{"formula": "Fe₂Ir₂Co₂GaSi", "sg": "P4̄m2", "xc": "GGA-PBEsol", "density of states within about 0.2 eV of the Fermi energy [states/eV per atom]": 0.605, "spin polarization near the Fermi level [%]": -41.81, "largest on-site spin moment [Bohr magnetons]": 2.866, "orbital magnetic moment of the most magnetic element [Bohr magnetons]": 0.083, "isotropic shear modulus μ (Hill approximation) [GPa]": 77.00, "Young's modulus E in the Hill approximation [GPa]": 208.4}
{"formula": "CaPbSeO6", "sg": "P312", "xc": "SevenNet-l3i5 (machine-learned potential)", "lowest ω_opt(Γ) (< 0 if imaginary) [cm^-1]": 74.54}
{"formula": "NbV₂Sn", "sg": "Ama2", "xc": "r²SCAN+D3(BJ)", "volume per atom [A^3/atom]": 16.1}
{"formula": "CoNi₃Cu₄", "sg": "P4mm", "xc": "LDA", "computed band gap [eV]": 0.00}
{"formula": "Ga7N2As3Sb2", "sg": "R3m", "case": "at 2 GPa", "xc": "r²SCAN", "ΔV/V [%]": -2.574}
{"formula": "VFe₃", "sg": "Pm3̄n", "xc": "WC", "remark": "doubtful", "magnetic moment [Bohr magnetons per atom]": 1.31}
{"formula": "HfSnS₂Te₂", "sg": "Imma", "case": "(001) biaxial strain, ε = +2.4%", "xc": "r²SCAN", "density of states within about 0.4 eV of the Fermi energy [states/eV per atom]": 0.262, "E(ε) − E(0) [meV per atom]": 4.531, "mean biaxial stress (tension positive) [GPa]": 1.077}
{"formula": "Mg₂Hg₄SSe₅", "sg": "P3m1", "case": "(0001) biaxial strain, ε = -1%", "xc": "GGA-PBEsol", "E(ε) − E(0) [meV per atom]": 1.441, "mean biaxial stress (tension positive) [GPa]": -0.823}
{"formula": "Y2CuZn4Ga3", "sg": "P-4m2", "case": "-1% biaxial strain in the (100) plane", "xc": "HSE", "remark": "doubtful", "density of states within about 0.2 eV of the Fermi energy [states/eV per atom]": 0.277}
{"formula": "MgHfNbAg", "sg": "P4mm", "xc": "vdW-DF-C09", "density of states within about 0.2 eV of the Fermi energy [states/eV per atom]": 0.726, "mean Fermi velocity ⟨vF⟩ [10⁵ m/s]": 3.626}
{"formula": "CaFeOS", "sg": "Cmc2₁", "xc": "HSE", "magnetic moment [Bohr magnetons per atom]": 0.00}
{"formula": "Hg₃SeTe₂", "sg": "I4̄m2", "xc": "LDA", "lowest ω_opt(Γ) (< 0 if imaginary) [cm^-1]": 29.26}